DFT results

Compound & Symmetry & System & Method & Remark & Substitution energy [eV] \\
\hline
Ba3Sr4O7 & Immm & Pb substituting for Sr (site 2 of 2), 1 in 8 & HSE06 & - & 3.57 \\
Al2O3 & Pbcn & As substituting for Al, 1 in 16 & PBEsol & - & 6.25 \\
ScIn$_2$Hf$_4$N$_7$ & C2/m, #12 & Al incorporated on the In sublattice (Al$_\text{In}$), 1 in every 4 substituted & r2SCAN & - & -2.43 \\
antiperovskite Y$_3$AlC & - & Ga incorporated on the Al sublattice (Ga$_\text{Al}$), 1 in every 8 substituted & r2SCAN & - & -0.34 \\
SrYF$_5$ & C2/c, #15 & Br incorporated on the F sublattice (Br$_\text{F}$) (2-fold site), 1 in every 20 substituted & r²SCAN+D3(BJ)-ATM & doubtful: it includes the strain energy of another functional's geometry & 3.97 \\
ZrSSe & Pm, #6 & Ta incorporated on the Zr sublattice (Ta$_\text{Zr}$) (next to 4 S and 2 Se), 1 in every 8 substituted & HSE06+D3(BJ) & doubtful: it includes the strain energy of another functional's geometry & 2.42 \\
WC-type ZrTe & - & W incorporated on the Zr sublattice (W$_\text{Zr}$), 1 in every 18 substituted & PBEsol & - & 4.15 \\
LaNiGa$_3$ & I4mm, #107 & Y incorporated on the La sublattice (Y$_\text{La}$), 1 in every 5 substituted & PBEsol & - & 0.15 \\